r2SCAN meta-GGA predicts that La<sub>3</sub>Ag<sub>6</sub>In<sub>5</sub> in Immm has an interband imaginary permittivity ε″ at 0.5 eV of 61, an interband imaginary permittivity ε″ at 0.75 eV of 46, an interband imaginary permittivity ε″ at 1 eV of 34, an interband imaginary permittivity ε″ at 1.25 eV of 26, an interband imaginary permittivity ε″ at 1.5 eV of 24 and an interband imaginary permittivity ε″ at 2 eV of 18.
r2SCAN+rVV10 predicts that Sr2CaSnN in P4/mmm has an interband imaginary permittivity ε″ at 0.5 eV of 16, an interband imaginary permittivity ε″ at 0.75 eV of 16, an interband imaginary permittivity ε″ at 1 eV of 9.5, an interband imaginary permittivity ε″ at 1.25 eV of 3.6, an interband imaginary permittivity ε″ at 1.5 eV of 2.0 and an interband imaginary permittivity ε″ at 2 eV of 1.9.
r2SCAN meta-GGA gives MgNi<sub>15</sub>Sn<sub>4</sub> in P4/mmm a first-neighbor distance r(Mg–Ni) of 2.55 angstrom, a closest Ni–Ni contact distance of 2.55 angstrom and a first-neighbor distance r(Ni–Sn) of 2.59 angstrom.
r2SCAN meta-GGA predicts that Mg3RuRh2Sn3 in P-62m has a Drude plasma energy ħΩ_p of 3.90 eV, a root-mean-square Fermi velocity of 4.80 ×10⁵ m/s, a product of resistivity and mean free path of 17.4 ×10⁻¹⁶ Ω m², a minimum unscreened plasma frequency of 3.69 eV, a largest principal plasma frequency of 4.00 eV and a ρλ product along the best axis of 17.2 ×10⁻¹⁶ Ω m².
r2SCAN meta-GGA gives Ca<sub>2</sub>ZrTiO<sub>6</sub> in P2<sub>1</sub>/c a 46 component of the elastic stiffness tensor in Voigt notation of 5.6 GPa.
r2SCAN meta-GGA gives ZrRhPdAl in I-4m2 an avg. Im ε<sub>inter</sub> for λ from 800 to 2500 nm of 29.
HSE06 hybrid DFT predicts that AgTe<sub>2</sub>F<sub>9</sub> in P-1 has a calculated E<sub>g</sub> (direct) of 5.52 eV, a calculated band-gap energy (incl. SOC) of 5.28 eV and a calculated min. direct gap (incl. SOC) of 5.30 eV.
r2SCAN meta-GGA predicts that Cs<sub>2</sub>LiPdF<sub>6</sub> in C2/m has a formation energy from the elements of -2.49 eV atom⁻¹.
r2SCAN meta-GGA predicts that CaRh<sub>2</sub>Si in P6<sub>3</sub>/mmc has a Drude plasma energy ħΩ_p of 3.48 eV, a root-mean-square Fermi velocity of 4.24 ×10⁵ m/s, a product of resistivity and mean free path of 19.0 ×10⁻¹⁶ Ω m², a minimum unscreened plasma frequency of 2.42 eV, a largest principal plasma frequency of 4.96 eV and a ρλ product along the best axis of 10.6 ×10⁻¹⁶ Ω m².
r2SCAN meta-GGA predicts that the 193Ir Mössbauer spectrum of HfIr in P21/m has a chemical isomer shift of Ir relative to iridium metal of 1.40 mm/s.
r2SCAN meta-GGA gives Cr2MnC in Cmcm a density of states at the Fermi energy of 0.75 per eV per atom.
r2SCAN+rVV10 predicts that Rh3SeI7 in P3m1 has a first-neighbor distance r(Rh–Se) of 2.48 angstrom and a first-neighbor distance r(Rh–I) of 2.66 angstrom.